Computed values

At the r²SCAN+rVV10 level, calcium bismuth chloride (CaBiCl$_{2}$) [R-3m, No. 166] shows a ρ$_{calc}$ of 4.26 g cm⁻³, a formation energy with respect to competing phases of 64 meV per atom and a cohesive energy of the solid of 3.89 eV/atom.
At the DFT (r2SCAN) level, mercury aluminum fluoride (Hg$_{3}$AlF$_{6}$) [R-3m, No. 166] shows a ρ$_{calc}$ of 7.14 g cm⁻³, a formation energy with respect to competing phases of 127 meV per atom and a cohesive energy of the solid of 3.26 eV/atom.